Calculated properties

1. GaAlAs2 in the P-4m2 structure with 6.25% Te occupancy of the As sublattice (1.4×10²¹ cm⁻³), ordered alloy, periodic array of neutral dopants, at the undoped r2SCAN lattice, no spin-orbit coupling: r2SCAN meta-GGA (remark: not checked against measurements) zone-folding-corrected Fermi velocity ratio v_F(doped)/v_F(undoped band) 0.99, spectral weight of the unfolded band at the Fermi surface 98 %, Te-derived fraction of the band at the Fermi level E_F 4.1 %, projected weight of the undoped band on the atom to be replaced, at the Fermi surface 2.5 %